r2SCAN meta-GGA run on BaSrAgZn (R3m, #160) finished: D_calc = 4.343 g/cm3, average nearest-neighbor distance = 3.044 Å, lattice parameter a = 4.656 Å, unit cell dimension c = 24.33 Å, Ag-site bond length averaged over the 3 nearest neighbours = 2.688 Å
r2SCAN+D3(BJ) run on PtSeSO8 (Cm, #8) (remark: doubtful: it relaxed to a cell whose proportions differ from the given one's by over 8%) finished: computed energy gap = 2.27 eV
HSE06 hybrid DFT run on SrCaLi2Sn2 (P-3m1, #164) (remark: without LO-TO splitting) finished: highest-frequency Γ mode without LO–TO splitting = 340 1/cm
MACE-MPA-0+D3(BJ) (machine-learned potential) run on Hg5Se2Te3 (R3m, #160) finished: formation energy = -0.12 eV/atom
mTASK run on Al4PAs2Sb (I-4, #82) finished: hole effective mass (harmonic mean over directions) = 0.313 m_0
HSE06 hybrid DFT run on GaAl2BP4 (Pm, #6) finished: volume = 18.0 A^3/atom
HSE06 hybrid DFT run on C15 LaPt2 (Fd-3m) finished: formation energy = -1.22 eV/atom
r2SCAN meta-GGA run on Ga3AlN2Sb2 (Cm, #8) finished: Sb-site bond length averaged over the 4 nearest neighbours = 2.872 Å
PET-MAD-S 1.6 (machine-learned potential) run on RuPtGa2 (P4/mmm, #123) finished: G_Hill = 83.20 GPa, Young's modulus E in the Hill approximation = 219.2 GPa, c11 = 303.4 GPa, c12 = 143.2 GPa, c13 = 154.1 GPa, c33 = 291.7 GPa
rVV10 run on InGeTe3 (P-31m) finished: G_Hill = 13.17 GPa, Young's modulus E in the Hill approximation = 33.96 GPa, c11 = 64.33 GPa, c12 = 23.33 GPa, c13 = 13.64 GPa, c33 = 31.32 GPa
TM run on Sr2TiRuO6 (I4/m), at 5 GPa finished: net spin moment = 0.20 μB per atom
HSE06 hybrid DFT run on silver aluminum selenide (P-4m2, #115) finished: computed lowest direct band-gap energy E_dir = 1.810 eV; vs observed: AgAlSe2 (chalcopyrite, I-42d): band gap 2.55 eV
LDA (VWN) run on Na2YScS4 (P-3m1) finished: electron effective mass m* = 0.68 m_0
DFT (PBEsol) run on BaSrCdSb2 (Cm, #8) finished: hole effective mass (harmonic mean over directions) = 0.219 m_0, G_Hill = 18.41 GPa, Young's modulus E in the Hill approximation = 46.65 GPa, highest Γ-point phonon frequency of the simulation cell = 147.0 1/cm, mixing energy relative to Ba2CdSb2 and Sr2CdSb2 in the Cmc21 structure = 4.422 meV atom⁻¹, Hill-averaged Poisson ratio = 0.267
PET-OMat-S (machine-learned potential) run on Ta3Mo5 (Im-3m, #229) finished: bulk modulus B = 230 GPa
r2SCAN meta-GGA run on CaCdYZn (P4mm, #99) finished: volume = 25.2 A^3/atom
DFT (PBEsol) run on Cd2SrWO6 (C2/m, #12) finished: polycrystalline shear wave velocity = 2.263 km s⁻¹, ΘD (elastic) = 317.1 K
PET-MAD-S 1.6 (machine-learned potential) run on Pt3Ag2 (P-3m1, #164) finished: formation energy = -0.04 eV/atom
DFT (PBEsol) run on LaAgOSe (P4/nmm, #129), +2% uniaxial strain along [001], other dimensions held finished: strain energy = 2.037 meV atom⁻¹, σ (uniaxial, tension positive) = 1.678 GPa
OFR2 run on BAl3PSb3 (R3m, #160) finished: volume = 24.9 A^3/atom
DFT (PBEsol) run on MgCdZn3Te5 (Imm2) finished: electron effective mass m* = 0.09 m_0
DFT (PBEsol) run on MgBe2Zn2Te5 (R3m, #160) finished: bulk modulus B = 50 GPa
HSE06 hybrid DFT run on LaAlS2 (Pm, #6) finished: highest Γ-point phonon frequency of the simulation cell = 408.0 1/cm
DFT (PBEsol) run on LaSbAs (P-6m2) finished: lowest Γ-point phonon frequency excluding acoustic modes (imaginary reported as negative) = 61.87 1/cm